Formula  Space group  Case  Method  log₁₀ D*(Li) (value or upper bound, 600 K, 2% Li vacancies, MD with a DFT-corrected MLIP) [cm²/s]  log₁₀ σ_Li (ionic, 600 K, 2% of Li sites vacant, value or upper limit) [log₁₀ of S/cm]  Activation energy of lithium self-diffusion with 2% vacancies on the lithium sublattice from molecular dynamics with a DFT-corrected interatomic potential [eV]
TiAl2Li6O8  #2  element: Li, temperature: 600, vacancies: 2  PET-MAD corrected by r2SCAN, by classical dynamics  -6.08  -0.64  0.33
ordered Rb0.5Li0.5TlO2  #160  element: Li, temperature: 600, vacancies: 2  PET-MAD corrected by r2SCAN, by classical dynamics  -5.33  -0.66  0.23